Simulation summary

crystal & symmetry & theory & L* & CIELAB a* (+ red, − green) & color parameter b* & C*ab \\
\hline
Mg5Pt2Ag & Pbam & DFT-r2SCAN & 92 & -2 & 10 & 11 \\
Ra2ScReO6 & Fm-3m & DFT-r2SCAN & 41 & -3 & -13 & 13 \\
orthorhombic Mo8Ta3V & Immm & DFT-r2SCAN & 80 & 1 & -1 & 1 \\
orthorhombic Au2In9Y3 & Immm & DFT-r2SCAN & 82 & 2 & -2 & 3 \\
orthorhombic Al2Ba3 & Cmmm & DFT-r2SCAN & 74 & 0.00 & 4 & 4 \\
BaAu11Al & C2/m & DFT-r2SCAN & 83 & 1 & 11 & 11 \\
tetragonal BiRh2SnSr & P4/nmm & DFT-r2SCAN & 77 & -1 & 7 & 7 \\
monoclinic AtC2Ca2 & C2/c & DFT-r2SCAN & 43 & -2 & 1 & 3 \\